Computed values

Formula	System	Theory	Remark	Shortest distance from the molecule's O to the surface's Zn [Å]	Height of the precursor's Ru above the undisturbed layer's top heavy atom [Å]	Net Bader charge of the adsorbed molecule [e]
amorphous InGaZnO₄ with 6.9 OH/nm²	tricarbonyl(trimethylenemethane)ruthenium adsorbed on a full inhibitor layer of aniline (bound by aniline + OH* → C6H6N* + H2O; 4.3 per nm²), less one molecule per cell,, 1.16 nm² periodic slab model	r2SCAN+rVV10	one patch of a glass that a learned potential made; the slab has a lower form	3.04	0.2	-0.04